1. monoclinic (P21/c) HfO2 with La on 12.5% of the cation sites and compensating vacancies on 3.12% of the O sites, with the dopants filling adjacent cation planes in turn, normal to the polar phase's c axis, stress-free, Hf28La4O62 cell: r2SCAN (remark: not checked against measurements) smallest pseudocubic lattice constant 5.168 angstrom, intermediate pseudocubic lattice parameter 5.237 angstrom, longest pseudocubic lattice parameter 5.358 angstrom
2. tetragonal (P42/nmc) Hf0.5Zr0.5O2:Pr with Pr at a cation-site fraction of 6.25% and compensating V_O at an O-site fraction of 1.56%, zero pressure, one Hf15Zr15Pr2O63 SQS: PBEsol (remark: not checked against measurements; the tetragonal cell is distorted, and is tetragonal only on average) smallest pseudocubic lattice constant 5.093 angstrom, intermediate pseudocubic lattice parameter 5.102 angstrom, longest pseudocubic lattice parameter 5.189 angstrom
3. antipolar orthorhombic (Pbca) Hf0.5Zr0.5O2 with Tb on 12.5% of the cation sites and compensating vacancies on 3.12% of the O sites, stress-free, one quasi-random Hf14Zr14Tb4O62 cell: PBEsol (remark: not checked against measurements) smallest pseudocubic lattice constant 5.061 angstrom, intermediate pseudocubic lattice parameter 5.123 angstrom, longest pseudocubic lattice parameter 5.255 angstrom
4. polar orthorhombic (Pca21) Hf0.5Zr0.5O2 with Lu on 6.25% of the cation sites and compensating vacancies on 1.56% of the O sites, clamped to the polar phase's (111) plane at 0% biaxial strain, in its own lowest orientation, one quasi-random Hf15Zr15Lu2O63 cell: r2SCAN+rVV10 (remark: not checked against measurements) smallest pseudocubic lattice constant 5.052 angstrom, intermediate pseudocubic lattice parameter 5.093 angstrom, longest pseudocubic lattice parameter 5.250 angstrom
5. ZrO2 in the polar orthorhombic Pca2_1 phase, on a (011) polar-phase template at +2% epitaxial strain, each phase in its own minimum-energy orientation: LDA (remark: not checked against measurements) smallest pseudocubic lattice constant 5.018 angstrom, intermediate pseudocubic lattice parameter 5.046 angstrom, longest pseudocubic lattice parameter 5.318 angstrom
6. polar orthorhombic (Pca21) ZrO2 with Lu on 6.25% of the cation sites and compensating vacancies on 1.56% of the O sites, clamped to the polar phase's (111) plane at 0% biaxial strain, in its own lowest orientation, one quasi-random Zr30Lu2O63 cell: LDA (remark: not checked against measurements) smallest pseudocubic lattice constant 5.025 angstrom, intermediate pseudocubic lattice parameter 5.061 angstrom, longest pseudocubic lattice parameter 5.211 angstrom
7. antipolar orthorhombic (Pbca) ZrO2 with V on 3.12% of the cation sites and N on 1.56% of the anion sites, stress-free, one quasi-random Zr31VO63N cell: r2SCAN (remark: not checked against measurements) smallest pseudocubic lattice constant 5.034 angstrom, intermediate pseudocubic lattice parameter 5.091 angstrom, longest pseudocubic lattice parameter 5.261 angstrom
8. non-polar orthorhombic (Pbcn) HfO2 with Sr on 3.12% of the cation sites and Ta on 6.25% of the cation sites, stress-free, one quasi-random Hf29Ta2SrO64 cell: PBEsol (remark: not checked against measurements) smallest pseudocubic lattice constant 4.916 angstrom, intermediate pseudocubic lattice parameter 5.203 angstrom, longest pseudocubic lattice parameter 5.717 angstrom
9. antipolar o-ZrO2 (Pbca) with 6.25% Er cation substitution compensated by 1.56% vacancies on the O sublattice, epitaxially strained to the (001) plane of the polar phase at 0% biaxial strain, in its own lowest-energy orientation, single Zr30Er2O63 SQS: LDA (remark: not checked against measurements) smallest pseudocubic lattice constant 5.011 angstrom, intermediate pseudocubic lattice parameter 5.030 angstrom, longest pseudocubic lattice parameter 5.219 angstrom
10. monoclinic (P21/c) Hf0.5Zr0.5O2 with Al on 3.12% of cation sites and H on 1.56% of anion sites, zero pressure, one Zr16Hf15AlO63H SQS: HSE06 (remark: not checked against measurements) smallest pseudocubic lattice constant 5.134 angstrom, intermediate pseudocubic lattice parameter 5.170 angstrom, longest pseudocubic lattice parameter 5.318 angstrom
11. antipolar o-Hf0.5Zr0.5O2 (Pbca) with 6.25% Sr cation substitution compensated by 3.12% vacancies on the O sublattice, epitaxially strained to the (111) plane of the polar phase at 0% biaxial strain, in its own lowest-energy orientation, single Hf15Zr15Sr2O62 SQS: LDA (remark: not checked against measurements) smallest pseudocubic lattice constant 4.979 angstrom, intermediate pseudocubic lattice parameter 5.066 angstrom, longest pseudocubic lattice parameter 5.222 angstrom
12. antipolar o-ZrO2 (Pbca) with 12.5% Y cation substitution compensated by 3.12% vacancies on the O sublattice, epitaxially strained to the (111) plane of the polar phase at +2% biaxial strain, in its own lowest-energy orientation, single Zr28Y4O62 SQS: LDA (remark: not checked against measurements) smallest pseudocubic lattice constant 5.081 angstrom, intermediate pseudocubic lattice parameter 5.134 angstrom, longest pseudocubic lattice parameter 5.235 angstrom